CoFe2NiP4Pd4 (I-42m, No. 121) by optB88-vdW => density of states within about 0.4 eV of the Fermi level 0.440 states/eV per atom
Zr3Ti6CN2 (C2/m), +1.6% biaxial strain in the (001) plane by TM => density of states within about 0.4 eV of the Fermi level 0.720 states/eV per atom, energy relative to the unstrained cell 6.470 meV/atom, mean in-plane stress, positive in tension 4.400 GPa
Hf2N6Ti3Zr (C2/m, No. 12), uniaxial [100] strain of -0.8% by DFT (PBEsol) => density of states within about 0.4 eV of the Fermi level 0.379 states/eV per atom, energy relative to the unstrained cell 0.813 meV/atom, uniaxial stress, positive in tension -3.156 GPa
hafnium tritelluride (P2_1/m, No. 11) by rVV10 => density of states within about 0.4 eV of the Fermi level 0.353 states/eV per atom, highest zone-centre vibration of the computed cell 170.2 cm⁻¹
Cu2GeS2Te2Zn (Fmm2, No. 42) by r2SCAN meta-GGA => density of states within about 0.4 eV of the Fermi level 0.120 states/eV per atom, highest zone-centre vibration of the computed cell 302.4 cm⁻¹, energy of mixing from Cu2ZnGeTe4 and Cu2ZnGeS4 in the I-42m structure 63.81 meV/atom
In3Al3N2As4 (P3m1) by DFT (PBEsol) => density of states within about 0.4 eV of the Fermi level 0.114 states/eV per atom
hafnium ditelluride (C2/m, No. 12) by MS1 => density of states within about 0.4 eV of the Fermi level 0.245 states/eV per atom
Mg4P6SSb12 (I-43m, No. 217) by r2SCAN meta-GGA => density of states within about 0.4 eV of the Fermi level 0.305 states/eV per atom